DFT results

Compound & Symmetry & observed & Functional & Energy of formation [eV per atom] \\
\hline
rock-salt ThN & Fm-3m & formation enthalpy -2.03 eV/atom (single crystal, 298 K) & PBEsol & -1.69 \\
trigonal RuCu₈Al₃ intermetallic & P3m1 & - & r2SCAN+SOC & -0.18 \\